Compound & System & Functional & Remark & Isotropic ¹³C hyperfine coupling a [MHz] & Axial ¹³C hyperfine coupling b (A∥ = a + 2b) [MHz] \\
\hline
4H-silicon carbide & complex of H in an interstitial position and a Si vacancy defect, 4H polytype, charge -2, spin 1/2, on the quasi-cubic site of Si, about C1 symmetry, nucleus: C with 4 Si at 1.88 to 1.90 Å, 2.91 Å from the atom with the most spin & r2SCAN on HSE06 geometries & in a test radical the isotropic part was over 25% off the all-electron value & 20.6 & 4.42 \\